Simulation summary

sodium gallium hydride (NaGaH₄) (I4₁/a) was studied in r²SCAN, where its net magnetic moment μ equals 0.0 μ_B/atom.